Computed values

MnFeZn4 (Immm) | PBEsol+DMFT | largest long-lived d-shell local moment in the paramagnetic state: 3.076 μ_B | instantaneous d-shell moment (maximum over sites): 3.284 μ_B
Co6Al (R-3), pressurized to 6 GPa | PBEsol+DMFT | largest long-lived d-shell local moment in the paramagnetic state: 0.985 μ_B | instantaneous d-shell moment (maximum over sites): 1.640 μ_B | quasiparticle mass enhancement: 3.130
Ti5Co3 (P4/mmm) | PBEsol+DMFT | largest long-lived d-shell local moment in the paramagnetic state: 0.374 μ_B | instantaneous d-shell moment (maximum over sites): 1.650 μ_B | quasiparticle mass enhancement: 1.476
Co8Fe4AlSi3 (Pm-3m), +1.5% biaxial strain parallel to (001) | PBEsol+DMFT | largest long-lived d-shell local moment in the paramagnetic state: 2.512 μ_B | instantaneous d-shell moment (maximum over sites): 2.725 μ_B
TiN (P-6m2) | PBEsol+DMFT | largest long-lived d-shell local moment in the paramagnetic state: 0.218 μ_B | instantaneous d-shell moment (maximum over sites): 1.431 μ_B | quasiparticle mass enhancement: 1.293
ZrCr2B4 (Immm) | PBEsol+DMFT | largest long-lived d-shell local moment in the paramagnetic state: 0.604 μ_B | instantaneous d-shell moment (maximum over sites): 2.014 μ_B | quasiparticle mass enhancement: 1.510
Mo3Rh2Cu3 (R32) | PBEsol+DMFT | largest long-lived d-shell local moment in the paramagnetic state: 0.149 μ_B | instantaneous d-shell moment (maximum over sites): 1.790 μ_B | quasiparticle mass enhancement: 1.127
TaW6Ti (P4/mmm) | PBEsol+DMFT | largest long-lived d-shell local moment in the paramagnetic state: 0.082 μ_B | instantaneous d-shell moment (maximum over sites): 1.587 μ_B | quasiparticle mass enhancement: 1.022
NbZrV2Se8 (P2/m), pressurized to 1 GPa | PBEsol+DMFT | largest long-lived d-shell local moment in the paramagnetic state: 0.975 μ_B | instantaneous d-shell moment (maximum over sites): 2.030 μ_B | quasiparticle mass enhancement: 1.756
CuZrF6 (I4/m) | PBEsol+DMFT | largest long-lived d-shell local moment in the paramagnetic state: 0.966 μ_B | instantaneous d-shell moment (maximum over sites): 0.986 μ_B
MnCu4Al5 (P4/mmm) | PBEsol+DMFT | largest long-lived d-shell local moment in the paramagnetic state: 1.053 μ_B | instantaneous d-shell moment (maximum over sites): 2.077 μ_B | quasiparticle mass enhancement: 1.950
Mn2C (Pnnm) | PBEsol+DMFT | largest long-lived d-shell local moment in the paramagnetic state: 0.979 μ_B | instantaneous d-shell moment (maximum over sites): 2.184 μ_B | quasiparticle mass enhancement: 2.208
Sr2FeMoO6 (P4/mmm), ordered, space group P4/mmm, 67% unlike pairs | PBEsol+DMFT | largest long-lived d-shell local moment in the paramagnetic state: 4.498 μ_B | instantaneous d-shell moment (maximum over sites): 4.556 μ_B
Mn6O (P-31m), -2.25% [11-20] uniaxial strain | PBEsol+DMFT | largest long-lived d-shell local moment in the paramagnetic state: 0.638 μ_B | instantaneous d-shell moment (maximum over sites): 2.174 μ_B | quasiparticle mass enhancement: 1.833
Fe3Al (Fm-3m), +0.75% uniaxial strain along [110] | PBEsol+DMFT | largest long-lived d-shell local moment in the paramagnetic state: 2.198 μ_B | instantaneous d-shell moment (maximum over sites): 2.530 μ_B
BaCo2Si (P63/mmc), -3.6% biaxial strain in the (0001) plane, other dimensions held | PBEsol+DMFT | largest long-lived d-shell local moment in the paramagnetic state: 0.337 μ_B | instantaneous d-shell moment (maximum over sites): 1.362 μ_B | quasiparticle mass enhancement: 1.569
RuBi2O6 (C2/m) | PBEsol+DMFT | largest long-lived d-shell local moment in the paramagnetic state: 0.270 μ_B | instantaneous d-shell moment (maximum over sites): 1.680 μ_B | quasiparticle mass enhancement: 1.214
Ti6Al2O (P-3m1), pressurized to 9 GPa | PBEsol+DMFT | largest long-lived d-shell local moment in the paramagnetic state: 0.216 μ_B | instantaneous d-shell moment (maximum over sites): 1.647 μ_B | quasiparticle mass enhancement: 1.265
Sr2CoSbO6 (I4/m), on the lattice of Sr2CoBiO6 | PBEsol+DMFT | largest long-lived d-shell local moment in the paramagnetic state: 3.724 μ_B | instantaneous d-shell moment (maximum over sites): 3.757 μ_B
C8H5NiS5 (P21), pressurized to 6 GPa | PBEsol+DMFT | largest long-lived d-shell local moment in the paramagnetic state: 0.114 μ_B | instantaneous d-shell moment (maximum over sites): 0.948 μ_B | quasiparticle mass enhancement: 1.069
1T-VSe2 (P-3m1), pressurized to 1 GPa | PBEsol+DMFT | largest long-lived d-shell local moment in the paramagnetic state: 0.621 μ_B | instantaneous d-shell moment (maximum over sites): 1.940 μ_B | quasiparticle mass enhancement: 1.610
Sc3CoPt2 (P4/mmm), -0.75% biaxial strain parallel to (001) | PBEsol+DMFT | largest long-lived d-shell local moment in the paramagnetic state: 0.451 μ_B | instantaneous d-shell moment (maximum over sites): 1.481 μ_B | quasiparticle mass enhancement: 1.414
TbMnSb2 (P4/nmm), +1.2% biaxial strain in the (001) plane | PBEsol+DMFT | largest long-lived d-shell local moment in the paramagnetic state: 3.417 μ_B | instantaneous d-shell moment (maximum over sites): 3.581 μ_B
CoTa (Pm-3m) | PBEsol+DMFT (remark: not the ground state) | largest long-lived d-shell local moment in the paramagnetic state: 0.823 μ_B | instantaneous d-shell moment (maximum over sites): 1.590 μ_B | quasiparticle mass enhancement: 2.194